Simulation summary

Within PBEsol on r2SCAN geometries, Mn migration by the vacancy mechanism in Ru2Al3 [I4/mmm] (on Al's site, paired with a vacancy of Al, rich limits set by the pure elements or spontaneous vacancies, ignoring other compounds) (remark: the same calculation in r2SCAN missed its lab check; an upper bound; diffusion in real samples may be far faster) is found to have an activation energy of diffusion with equilibrium vacancies (Ru-rich) of 2.87 eV and an activation energy of diffusion with equilibrium vacancies (Al-rich) of 3.99 eV.